First-principles data

ruthenium adatom on palladium (100) by PBEsol -> energy change on exchange with a surface atom -0.696 eV
a single Cu adatom on Cu(100) with Ga in a quarter of its top layer by r2SCAN+rVV10 (remark: the added element's arrangement is assumed) -> energy change on exchange with a surface atom -0.165 eV
single Ru adatom on one layer of pseudomorphic Pd on Mo(110) by r2SCAN+rVV10 (remark: the added element's arrangement is assumed) -> energy change on exchange with a surface atom -1.607 eV
isolated W adatom on Ta(110) with 25% Co in the top layer by PBEsol (remark: the adatom is metastable, as it's lower once it enters or rearranges the surface; the added element's arrangement is assumed) -> energy change on exchange with a surface atom -0.876 eV
W monomer on a pseudomorphic Pd monolayer supported on W(110) by r2SCAN+rVV10 (remark: the added element's arrangement is assumed) -> energy change on exchange with a surface atom -2.650 eV
iridium adatom on rhodium (110) by PBEsol (remark: functionals disagree on its spin) -> energy change on exchange with a surface atom -0.403 eV
isolated Mo adatom on Co(0001) with 25% Bi in the top layer by RPBE (remark: the adatom is metastable, as it's lower once it enters or rearranges the surface; the added element's arrangement is assumed) -> energy change on exchange with a surface atom -2.140 eV
silicon adatom on silver (111) by r2SCAN+rVV10 -> energy change on exchange with a surface atom -0.064 eV
tungsten adatom on aluminum (111) by r2SCAN+rVV10 (remark: functionals disagree on its spin) -> energy change on exchange with a surface atom -3.461 eV
a single W adatom on Ru(10-10) by PBEsol -> energy change on exchange with a surface atom -0.559 eV
isolated Ir adatom on two pseudomorphic Cu layers grown on Ir(111) by r2SCAN+rVV10 (remark: the adatom is metastable, as it's lower once it enters or rearranges the surface; it's partly embedded in the top layer; the program warned about an electronic state; the added element's arrangement is assumed) -> energy change on exchange with a surface atom -1.250 eV
molybdenum adatom on platinum (100) by r2SCAN+rVV10 (remark: the adatom is metastable, as it's lower once it enters or rearranges the surface) -> energy change on exchange with a surface atom -0.542 eV